DFT results

TiWMn2Fe2Si2 (110) [I-42d], no spin / r2SCAN / work function: 4.6 eV
tungsten monoboride (211) [Pnma] / r2SCAN / surface energy: 2.6 J/m²
Re3B4 [P-3m1], dilute Cu impurity / r2SCAN / heat of solution of Cu: 2.34 eV / heat of solution of Cu at saturation: 2.34 eV / change of volume by one atom of Cu: -1.7 Å³ / excess of the heat at saturation over that from the element: 0.00 eV
Ca5Ge3O11 [C2/m], (01-1) surface / r2SCAN / surface energy: 0.8 J/m²